Q: What does r2SCAN give for L12 Ni3Fe(111) [Pm-3m] (film thickness 8.1 Å) (remark: doubtful: it includes the strain energy of another functional's geometry)?
A: The surface energy is 2.23 J/m2.

Q: What does PET-OMAD-S (machine-learned potential) give for TiTaCN(11-20) [R3m] (film thickness 9.2 Å)?
A: The surface energy is 3.25 J/m2.

Q: What does optB88-vdW give for ordered PbS0.5Se0.5(11-20) [P3m1] (film thickness 8.4 Å) (remark: doubtful: it includes the strain energy of another functional's geometry)?
A: The surface energy is 0.49 J/m2.

Task: estimate the PBE result for TiSnAs2Te2(100) [Imm2] (film thickness 5.5 Å).
Answer: surface energy 0.28 J/m2

Q: What does PBE give for the (001) surface of Li4NF [I41/a] (7.4 Å film) (remark: doubtful: it includes the strain energy of another functional's geometry)?
A: The surface energy is 0.69 J/m2.

When Fe2O3 (haematite, R-3c) is measured, the mean surface energy is 1.357 J/m² (surface free energy in vacuo).
Task: estimate the PBEsol result for the (0001) surface of Fe2O3 [R-3c] (8.8 Å film) (remark: doubtful).
Answer: surface energy 1.35 J/m2

Task: estimate the RPBE result for FeNiB2(100) [Pmn2_1] (film thickness 7.7 Å) (remark: doubtful: it includes the strain energy of another functional's geometry).
Answer: surface energy 2.86 J/m2

Q: What does PBE give for ordered PbS0.4Se0.6(100) [I4/mmm] (film thickness 8.5 Å) (remark: doubtful: it includes the strain energy of another functional's geometry)?
A: The surface energy is 0.25 J/m2.